Relaxed structures from a DFT study of randomly placed Ga atoms on Si sites in CoSi2 (Fm-3m); 2.9 per 100 lattice sites, or 4% of the Si sites

They can include metastable forms, forms that only their symmetry keeps from distorting, and reference structures, such as a clean host or a free molecule. Many lattices were held, and may come from another functional. Learned potentials proposed many of the starting structures, and made any amorphous part.

A periodic cell (69 Co, 6 Ga and 132 Si atoms), relaxed in PBEsol with the lattice free:
207
Lattice="5.3174 -8.0078 8.0245 -10.633 -7.997 -2.6652 7.9638 -7.9812 -10.6643" pbc="T T T"
Si -1.359 -14.665 -11.978
Co -0.04 -16.024 -10.688
Co 2.653 -13.229 -10.748
Co 5.327 -10.638 -10.659
Co -2.673 -13.319 -10.647
Si -1.335 -17.325 -9.313
Si 1.313 -17.339 -9.319
Si -3.993 -14.655 -9.319
Si -1.346 -14.648 -9.32
Ga 1.32 -14.644 -9.325
Ga 3.969 -14.641 -9.321
Si -1.344 -11.979 -9.319
Si 1.314 -11.961 -9.329
Si 3.991 -11.962 -9.328
Si 3.985 -9.317 -9.324
Si 6.649 -9.318 -9.319
Co -0.012 -18.664 -7.981
Co -2.664 -15.984 -7.989
Co -5.322 -13.321 -7.992
Co 5.342 -13.281 -7.951
Co 2.655 -10.65 -7.989
Co 7.974 -10.657 -7.986
Co -2.671 -10.643 -7.987
Co 5.318 -7.989 -7.989
Co 2.643 -16.061 -7.906
Co -0.039 -13.276 -7.949
Si -1.342 -17.32 -6.658
Si -1.339 -14.655 -6.65
Si -3.996 -14.65 -6.66
Si -6.659 -11.987 -6.667
Si -3.996 -11.988 -6.661
Si 3.977 -11.981 -6.651
Si -4.002 -9.32 -6.657
Si -1.326 -9.332 -6.658
Si 1.327 -9.326 -6.656
Si 3.987 -9.321 -6.661
Si 6.644 -9.319 -6.659
Si 3.982 -6.656 -6.661
Si 1.323 -19.991 -6.647
Si 3.955 -19.987 -6.644
Si 1.298 -17.348 -6.623
Si 3.985 -17.335 -6.608
Si 1.311 -14.652 -6.631
Si 3.986 -14.656 -6.631
Si 6.633 -14.648 -6.638
Si -1.356 -11.971 -6.64
Si 1.331 -11.982 -6.648
Si 6.659 -11.979 -6.638
Si 9.293 -11.992 -6.649
Co 2.64 -18.661 -5.295
Co -0.021 -15.995 -5.315
Co 5.314 -15.988 -5.299
Co -2.676 -13.323 -5.323
Co 2.655 -13.317 -5.316
Co 7.972 -13.329 -5.311
Co -5.33 -10.658 -5.336
Co -0.002 -10.655 -5.317
Co 5.315 -10.65 -5.328
Co -2.653 -8.01 -5.32
Co 2.659 -7.989 -5.33
Si 1.328 -19.997 -3.96
Si 3.961 -19.989 -3.959
Si 6.606 -19.958 -3.986
Si -1.342 -17.317 -3.974
Si 1.313 -17.319 -3.976
Si 3.977 -17.324 -3.977
Si 6.633 -17.314 -3.962
Si 9.32 -17.301 -3.961
Si -3.994 -14.658 -3.983
Si -1.362 -14.671 -3.997
Si 1.324 -14.663 -3.991
Si 3.98 -14.652 -3.986
Si 6.654 -14.664 -3.976
Si 9.295 -14.661 -3.975
Si 11.977 -14.667 -3.99
Si -6.646 -11.997 -3.998
Si -4.007 -11.992 -3.999
Si -1.335 -11.998 -3.996
Si 1.325 -11.989 -3.992
Si 3.996 -11.992 -3.991
Si 6.636 -11.989 -3.994
Si 9.299 -11.996 -3.987
Si -9.302 -9.337 -3.996
Si -6.658 -9.331 -4.002
Si -3.996 -9.336 -3.999
Si -1.331 -9.331 -3.991
Si 1.336 -9.323 -3.996
Si 3.996 -9.306 -4.004
Si 6.628 -9.306 -3.999
Si -3.981 -6.676 -3.992
Si -1.328 -6.664 -3.999
Si 1.332 -6.655 -4
Si 3.984 -6.656 -3.995
Si 1.327 -3.995 -3.994
Co 2.655 -15.989 -2.658
Co -0.044 -13.367 -2.684
Co 10.664 -13.364 -2.675
Co -5.323 -13.326 -2.659
Co 5.323 -13.332 -2.662
Co -7.976 -10.672 -2.668
Co -2.67 -10.669 -2.675
Co 2.7 -10.621 -2.686
Co 7.929 -10.623 -2.686
Co -5.322 -8.01 -2.664
Co 0.005 -7.987 -2.676
Co 5.311 -7.979 -2.657
Co -2.645 -5.325 -2.674
Co 2.656 -5.326 -2.665
Co 0.022 -18.62 -2.598
Co 5.291 -18.649 -2.637
Co -2.677 -15.995 -2.645
Co 7.972 -15.994 -2.631
Si -1.341 -9.318 -1.371
Si -3.988 -6.658 -1.359
Si -3.953 -3.965 -1.357
Si 1.321 -19.988 -1.294
Si -1.352 -17.322 -1.303
Si 1.34 -17.309 -1.297
Si 3.97 -17.324 -1.305
Si 6.645 -17.335 -1.307
Si -4 -14.657 -1.321
Si -1.339 -14.672 -1.315
Si 1.321 -14.677 -1.318
Si 4.018 -14.69 -1.337
Si 6.635 -14.667 -1.309
Si 9.304 -14.674 -1.3
Si 11.959 -14.665 -1.303
Si -6.654 -12 -1.328
Si -3.987 -12.003 -1.329
Si -1.355 -11.995 -1.326
Ga 1.332 -11.996 -1.32
Si 4.007 -11.994 -1.324
Si 6.628 -11.995 -1.314
Ga 9.293 -11.993 -1.311
Si -9.315 -9.35 -1.342
Si -6.647 -9.343 -1.334
Si -3.996 -9.338 -1.337
Si 1.329 -9.307 -1.33
Si 3.993 -9.317 -1.318
Si 6.629 -9.318 -1.321
Si -6.653 -6.668 -1.345
Si -1.325 -6.655 -1.339
Si 1.33 -6.663 -1.332
Si 3.978 -6.655 -1.326
Si -1.319 -3.999 -1.33
Si 1.324 -4 -1.334
Co -0.012 -15.998 0.023
Co 5.318 -16.014 0.027
Co 2.742 -13.411 0.016
Co -2.668 -13.338 0.012
Co -5.32 -10.673 -0.004
Co 5.314 -10.651 0.019
Co -0.078 -10.581 0.01
Co -2.637 -8.019 -0.042
Co 2.658 -7.986 0.011
Co 0.004 -5.333 0.003
Co 0 -0.01 -0.002
Co 7.929 -13.363 0.062
Si -1.352 -14.678 1.349
Si 1.348 -14.702 1.348
Si -6.643 -12.003 1.342
Si -3.993 -11.997 1.34
Si -1.35 -11.999 1.338
Ga 1.329 -11.996 1.346
Si -4.003 -9.335 1.323
Si 1.329 -9.308 1.349
Si 3.986 -9.317 1.344
Si -1.32 -6.663 1.339
Si 1.322 -6.662 1.345
Si 3.99 -6.664 1.345
Si -1.323 -3.998 1.34
Si 1.333 -4.006 1.338
Si -1.337 -17.334 1.357
Si -3.985 -14.67 1.351
Si 4.006 -14.694 1.381
Si 6.631 -14.684 1.374
Si 4.007 -11.998 1.356
Si 6.629 -11.993 1.361
Si 9.295 -11.999 1.375
Si -1.355 -9.301 1.366
Si 6.639 -9.331 1.356
Co -2.674 -16.009 2.688
Co -0.002 -13.42 2.687
Co -5.314 -13.334 2.671
Co 5.316 -13.336 2.701
Co 7.959 -10.665 2.693
Co -2.7 -10.631 2.659
Co 2.697 -10.621 2.711
Co -0.003 -7.988 2.688
Co 5.315 -7.993 2.683
Co 2.656 -5.335 2.676
Si -4.002 -14.676 4.016
Si -1.35 -14.7 4.038
Ga -1.329 -12.002 4.02
Si 1.346 -11.996 4.027
Si 3.99 -11.993 4.021
Si -1.328 -9.317 4.017
Si 1.334 -9.315 4.016
Si 4.008 -9.321 4.034
Si 6.633 -9.334 4.019
Si 1.338 -6.67 4.018
Si 3.984 -6.662 4.011
Co -2.712 -13.37 5.389
Co 5.318 -10.671 5.362
Co 0.036 -10.618 5.384
Co 2.669 -7.996 5.352
Si 3.989 -9.336 6.686

A periodic cell (69 Co, 6 Ga and 132 Si atoms), relaxed in PBEsol with the lattice free:
207
Lattice="7.989 7.988 -5.329 -10.636 7.981 -2.6511 -0.0091 7.9851 13.3044" pbc="T T T"
Si -3.988 14.635 -6.641
Si -1.336 14.648 -6.618
Co 7.948 8.014 -5.295
Co -0.004 10.632 -5.311
Co -2.662 13.306 -5.311
Si 4.004 6.657 -3.998
Si -3.974 9.305 -3.982
Si -1.331 9.312 -3.981
Si 1.325 9.301 -3.989
Si 3.992 9.315 -3.998
Si 6.645 9.328 -3.984
Si 3.972 11.945 -4.013
Ga -6.633 11.974 -3.983
Si -3.973 11.977 -3.979
Si -1.331 11.969 -3.988
Si 1.33 11.972 -3.996
Si -3.979 14.646 -3.984
Si -1.323 14.639 -3.99
Si 1.336 14.632 -3.993
Co 2.637 5.365 -2.7
Co -0.006 7.981 -2.653
Co 5.326 7.994 -2.666
Co -2.655 10.644 -2.65
Co 2.65 10.631 -2.669
Co 0.003 13.3 -2.669
Co -2.643 15.973 -2.66
Co -5.304 7.989 -2.637
Co -7.998 10.608 -2.604
Co -5.274 13.35 -2.613
Si -3.988 3.996 -1.321
Si -1.325 3.996 -1.32
Si 1.344 4.009 -1.315
Si -6.642 6.665 -1.309
Si -3.988 6.652 -1.311
Si -1.325 6.658 -1.316
Si 1.334 6.66 -1.329
Si 3.999 6.673 -1.331
Si -9.319 9.301 -1.304
Si -6.637 9.309 -1.307
Si -3.981 9.322 -1.318
Si -1.331 9.313 -1.324
Si 1.326 9.313 -1.328
Si 3.989 9.313 -1.336
Si 6.658 9.319 -1.333
Si -6.64 11.986 -1.307
Si -3.975 11.979 -1.317
Si -1.325 11.98 -1.329
Si 1.327 11.966 -1.34
Si 3.987 11.954 -1.34
Si -1.319 14.633 -1.334
Si 1.327 14.636 -1.34
Si -3.963 14.662 -1.309
Si -3.985 17.291 -1.329
Si -1.317 17.303 -1.335
Co -2.661 2.656 -0.004
Co -5.325 5.316 0.008
Co 0.017 5.328 0.005
Co -7.978 7.986 0.019
Co -2.657 7.992 0.008
Co 2.665 7.99 -0.001
Co 0 10.648 -0.001
Co 5.319 10.636 -0.003
Co -5.308 10.654 0.007
Co -2.644 13.314 0.006
Co 2.627 13.265 0.027
Co -5.314 15.972 0.013
Co 0.006 15.965 -0.011
Co -2.658 18.619 -0.006
Si -1.305 3.972 1.308
Si 1.332 3.992 1.341
Si -3.992 6.654 1.317
Si -1.325 6.652 1.319
Si 1.337 6.663 1.331
Si 3.99 6.662 1.336
Si -9.305 9.314 1.344
Si -6.656 9.335 1.324
Si -3.986 9.32 1.333
Si -1.33 9.325 1.33
Si 1.346 9.33 1.316
Si 3.993 9.317 1.333
Si -9.304 11.975 1.338
Si -6.649 11.975 1.333
Si -3.98 11.985 1.332
Si -1.325 11.977 1.333
Si 1.318 11.967 1.345
Si 3.991 11.966 1.324
Si 6.648 11.972 1.322
Si -6.647 14.642 1.334
Si -3.985 14.633 1.334
Si -1.32 14.643 1.331
Si 1.328 14.635 1.327
Si 3.983 14.642 1.34
Si -3.987 17.301 1.335
Si -1.337 17.279 1.313
Si 1.333 17.298 1.316
Si -1.324 19.956 1.317
Co -2.662 5.239 2.585
Co -5.351 8.018 2.628
Co 0.032 8.028 2.63
Co 5.313 13.299 2.646
Co -0.026 18.591 2.621
Co -2.686 21.252 2.62
Co 0.003 2.657 2.667
Co 2.657 5.33 2.662
Co -7.976 10.648 2.666
Co 2.666 10.649 2.663
Co -2.656 10.652 2.66
Co -5.319 13.306 2.658
Co 0.001 13.311 2.664
Co -2.658 15.967 2.659
Co 2.65 15.968 2.657
Si -1.334 3.967 3.995
Ga -3.989 6.648 3.995
Ga -1.336 6.655 3.994
Si 1.335 6.654 3.992
Si -6.655 9.312 3.994
Si -3.996 9.337 3.991
Si -1.327 9.337 3.999
Si 1.335 9.326 3.995
Si 3.991 9.318 3.99
Si -9.298 11.954 4.015
Si -6.649 11.981 3.987
Si -3.993 11.974 3.987
Si -1.325 11.98 3.988
Si 1.336 11.982 3.987
Si 3.99 11.983 3.99
Si 6.636 11.96 3.964
Si -6.647 14.632 3.99
Si -3.988 14.636 3.98
Si -1.327 14.641 3.988
Si 1.328 14.642 3.994
Si 3.984 14.63 3.976
Si 6.652 14.627 3.969
Si -6.648 17.303 3.99
Si -3.983 17.299 3.986
Si -1.329 17.296 3.989
Si 1.331 17.285 3.995
Si -1.336 19.943 3.991
Si -3.985 19.956 3.996
Co 2.663 7.988 5.315
Co 5.32 10.65 5.317
Co -5.331 10.651 5.318
Co 0.014 10.664 5.32
Co -7.969 13.301 5.327
Co -2.657 13.31 5.305
Co 2.66 13.312 5.321
Co 5.285 15.927 5.339
Co -5.313 15.967 5.304
Co -0.004 15.969 5.326
Co -2.656 18.621 5.326
Co 0.026 5.281 5.357
Co -2.669 8.065 5.404
Co 2.694 18.598 5.361
Co 0 21.295 5.407
Si 1.347 6.643 6.638
Si 1.338 9.32 6.643
Si -6.649 11.975 6.648
Si -4.005 12.001 6.63
Si -1.333 11.984 6.644
Si 3.992 11.979 6.644
Si -9.3 14.627 6.645
Si -6.645 14.648 6.643
Si -1.334 14.639 6.647
Si 6.638 14.627 6.643
Si -3.974 14.65 6.632
Si -6.634 17.308 6.627
Si -3.973 17.28 6.64
Si -1.334 6.648 6.667
Si -4.026 9.34 6.677
Si -1.309 9.351 6.66
Si 1.328 11.992 6.65
Si 1.326 14.637 6.65
Si 3.979 14.626 6.666
Si -1.331 17.292 6.658
Si 1.324 17.296 6.66
Si 4 17.278 6.663
Si 1.334 19.939 6.684
Si -3.981 19.955 6.653
Si -1.34 19.954 6.67
Co 0.041 7.958 7.947
Co -2.702 10.696 7.955
Co 2.658 10.658 7.967
Co -0.009 13.313 7.977
Co 5.324 13.302 7.982
Co -5.286 13.354 7.952
Co -7.943 16.008 7.951
Co -2.656 15.961 7.988
Co 2.653 15.965 7.985
Co -5.279 18.591 7.951
Si -4.009 9.314 9.313
Ga -1.335 9.315 9.314
Si 1.339 9.332 9.306
Ga -6.654 11.981 9.315
Si -3.988 11.987 9.329
Si -1.338 12.002 9.321
Si 1.328 11.983 9.302
Si 3.989 11.98 9.299
Ga -9.315 14.64 9.314
Si -3.989 14.648 9.328
Si -1.336 14.632 9.321
Si -6.638 14.657 9.326
Si 1.306 14.654 9.303
Si -6.642 17.291 9.328
Co 0.028 10.689 10.675
Co -2.667 13.317 10.665
Si -1.341 9.316 11.978
Si 1.325 9.326 11.978

A periodic cell (69 Co, 6 Ga and 132 Si atoms), relaxed in PBEsol with the lattice free:
207
Lattice="10.6542 -2.6724 7.9662 2.6529 13.3167 -0.0008 -5.3323 2.6678 13.2828" pbc="T T T"
Co 2.654 13.315 0.001
Si 1.335 1.324 1.326
Si 1.337 3.996 1.332
Si 1.347 6.683 1.342
Si 1.332 9.326 1.321
Si 3.98 11.979 1.326
Co 2.664 -0.014 2.648
Co 0.004 2.653 2.648
Co 2.665 5.335 2.659
Co 5.311 7.988 2.663
Co 2.651 10.652 2.655
Si -1.329 1.333 3.978
Si 1.331 1.32 3.972
Si 4.003 1.308 3.965
Si 1.329 3.996 3.965
Si 3.99 4.001 3.98
Si 1.325 6.668 3.976
Si 3.982 6.665 3.99
Si 6.64 6.656 3.987
Si 1.321 9.329 3.985
Si 3.979 9.321 3.984
Si 6.646 9.313 3.988
Si 1.32 11.98 3.981
Si 3.982 11.983 3.978
Si 6.643 11.977 3.983
Co 5.327 -0.013 5.307
Co 2.696 2.625 5.267
Co 7.945 2.703 5.277
Co 5.308 5.335 5.317
Co -0.039 5.362 5.268
Co 2.648 7.994 5.31
Co 7.983 7.977 5.306
Co -0.009 10.656 5.316
Co 5.308 10.651 5.305
Co 2.647 13.314 5.299
Si 6.663 -1.344 6.626
Si -1.337 1.322 6.636
Si 1.31 1.332 6.624
Si 3.994 1.321 6.629
Si 6.648 1.321 6.633
Ga 9.324 1.331 6.633
Si -1.348 4.002 6.639
Ga 1.323 3.988 6.633
Si 3.996 3.99 6.639
Si 6.641 3.998 6.637
Si 9.328 4.002 6.633
Si 1.319 6.671 6.64
Si 3.978 6.665 6.641
Si 6.65 6.658 6.638
Si 9.324 6.651 6.628
Si 1.318 9.321 6.64
Si 3.981 9.324 6.634
Si 6.647 9.315 6.622
Si 9.332 9.296 6.619
Si 1.324 11.987 6.633
Si 3.979 11.985 6.629
Si 6.643 11.979 6.626
Si -1.327 6.652 6.653
Co 2.625 0.032 7.935
Co 8.016 10.609 7.92
Co 7.957 -0.044 7.994
Co -0.052 2.631 8.004
Co 5.322 2.647 7.96
Co 10.698 2.696 8
Co 7.992 5.326 7.952
Co 2.679 5.356 8.002
Co -0.011 7.994 7.974
Co 5.317 8 7.955
Co 10.663 7.977 7.953
Co 2.652 10.655 7.956
Co -0.005 13.306 7.969
Si 9.323 -1.346 9.294
Si -1.35 1.314 9.315
Si 1.313 1.321 9.301
Si 3.989 1.334 9.302
Si 6.659 1.327 9.293
Si 9.332 1.32 9.295
Si -1.345 3.994 9.31
Si 1.314 3.992 9.312
Si 3.964 3.958 9.277
Si 6.681 3.968 9.261
Si 9.328 4.003 9.285
Si -1.338 6.663 9.301
Si 1.313 6.657 9.302
Si 3.994 6.679 9.29
Si 6.657 6.662 9.268
Si 9.322 6.658 9.282
Si -1.336 9.326 9.301
Si 1.308 9.341 9.286
Si 3.976 9.319 9.285
Si 6.647 9.311 9.289
Si 9.338 9.322 9.271
Si 11.979 9.311 9.292
Si -1.338 11.992 9.304
Si 1.322 11.976 9.293
Si 3.97 11.981 9.296
Ga 6.649 11.977 9.295
Si 9.309 11.965 9.309
Co 5.325 5.247 10.533
Co -2.664 2.655 10.642
Co 2.638 2.65 10.628
Co 8.008 2.66 10.603
Co -0.017 5.328 10.632
Co 10.651 5.335 10.616
Co -2.665 7.999 10.626
Co 2.613 8.028 10.597
Co 8.02 8.023 10.583
Co 10.65 10.641 10.624
Co -0.012 10.663 10.627
Co 2.639 13.304 10.63
Co 5.361 0.034 10.671
Co 5.274 10.608 10.655
Si 9.324 1.32 11.934
Si 3.984 3.98 11.946
Si 6.679 3.992 11.929
Si 9.311 4.011 11.93
Si 9.323 6.662 11.948
Si 3.955 11.959 11.949
Si 1.314 1.322 11.955
Si 3.985 1.335 11.951
Si 6.685 1.35 11.96
Si -3.995 3.992 11.959
Si -1.34 3.994 11.961
Si 1.314 3.987 11.954
Si -1.343 6.661 11.957
Si 1.31 6.658 11.959
Ga 3.992 6.652 11.954
Ga 6.642 6.665 11.953
Si -1.339 9.329 11.955
Si 1.308 9.327 11.959
Si 3.959 9.323 11.983
Si 6.654 9.329 11.959
Si 9.319 9.318 11.953
Si -1.34 11.991 11.955
Si 1.309 11.985 11.963
Si 6.648 11.974 11.964
Si 9.323 11.978 11.952
Si -1.346 14.649 11.963
Si 1.316 14.637 11.959
Co 5.27 13.273 13.248
Co 8.001 -0.008 13.272
Co -0.014 2.656 13.282
Co 5.365 2.704 13.255
Co -2.671 5.328 13.287
Co 2.616 5.286 13.318
Co 8.018 5.298 13.316
Co -0.017 7.995 13.285
Co -2.664 10.664 13.28
Co 2.623 10.657 13.301
Co 7.997 10.652 13.28
Co -0.018 13.319 13.289
Co 5.315 8.066 13.376
Si 1.311 1.323 14.613
Ga 3.995 1.327 14.611
Si 6.676 1.327 14.606
Si -1.344 3.991 14.606
Si 1.3 3.98 14.625
Si 3.99 4.002 14.619
Si 6.662 3.998 14.623
Si -1.348 6.667 14.609
Si 1.313 6.661 14.611
Si 3.976 6.655 14.635
Si 6.658 6.66 14.633
Si 9.318 6.661 14.617
Si -1.343 9.329 14.611
Si 1.303 9.321 14.621
Si 3.953 9.348 14.64
Si 6.675 9.347 14.638
Si 9.318 9.315 14.607
Si -1.345 11.99 14.616
Si 1.305 11.989 14.622
Si 3.971 11.98 14.619
Si 6.647 11.968 14.606
Si 9.331 11.974 14.603
Si 1.318 14.641 14.613
Co 7.991 2.66 15.944
Co -0.025 5.333 15.931
Co 5.324 5.326 15.948
Co 2.636 7.994 15.946
Co 7.994 7.995 15.948
Co 5.314 10.66 15.949
Co 2.642 13.311 15.947
Co 5.372 -0.05 15.962
Co 2.617 2.689 15.978
Si 1.324 1.319 17.272
Si 3.999 1.32 17.268
Si 6.679 1.305 17.258
Si 1.301 4.012 17.272
Si 3.988 3.995 17.262
Si 6.661 3.994 17.264
Si 1.292 6.675 17.256
Si 3.983 6.664 17.261
Si 6.66 6.658 17.266
Si 3.984 9.318 17.266
Si 6.652 9.325 17.267
Si 3.976 11.982 17.268
Si 6.657 11.979 17.269
Si 9.331 11.958 17.278
Co 5.366 2.623 18.558
Co 5.326 7.989 18.584
Co 7.985 10.648 18.597
Co 5.318 13.306 18.584
Si 3.995 1.315 19.916
Si 6.669 3.992 19.92
Si 6.66 6.663 19.916
Si 6.657 9.313 19.915
Si 6.653 11.982 19.915
